Calculations on an In atom (with a share of the trapped electrons; neighbours O at 2.09, 2.18, 2.19 and 2.19 Å; nearest metal In at 2.86 Å; 2.59 Å from the defect) at interstitial H (charge -1; as a hydroxyl; nearest metals In at 2.6 Å, Zn at 2.6 Å, Ga at 3.0 Å, Ga at 3.0 Å and Ga at 3.1 Å) in low-density amorphous structure of InGaZnO4 at 5.24 grams per cubic centimetre with r²SCAN (remark: a learned potential made the glass; metals trap two of the electrons, and in HSE06 such forms are almost never as stable as charge +1) yield a change in s-orbital occupation in the atomic sphere relative to the same atom in the defect-free structure of 0.05.